DFT results

r2SCAN+rVV10 gives the reaction O-H* + RuCp2 → O-Ru(C5H5)* + CpH (RuCp2 = bis(cyclopentadienyl)ruthenium) at a full inhibitor layer of acetic acid (bound by AcOH + OH* → C2H3O2* + H2O; 3.4 per nm²), less one molecule per cell, on a-SiO2 with a surface OH coverage of 4.1 per nm² (1.45 nm² supercell) (remark: one patch of a glass that a learned potential made; the slab has a lower form) a reacting H···C separation at the transition state of 1.37 angstrom, a reacting Ru···O separation at the transition state of 2.23 angstrom, a reacting O···H separation at the transition state of 1.23 angstrom, a shortest of 5 reacting Ru–C distances in the TS geometry of 2.21 angstrom and a longest of 5 reacting Ru–C distances in the TS geometry of 3.02 angstrom.